Computed values

gas-phase reaction InF3(NHMe2) → InF3 + HNMe2 | PBE0-D3(BJ) (remark: this method missed its lab check) | bond dissociation enthalpy at 298 K 154.7 kJ/mol | reaction entropy at 298 K and 1 bar 151 J/(mol K)
gas-phase reaction Ga(triaz)3 → Ga(triaz)2 + triaz, triaz: 1,3-diisopropyltriazenido | ωB97M(2)//PBE0-D3(BJ) (remark: not checked against measurements) | bond dissociation enthalpy at 298 K 369.7 kJ/mol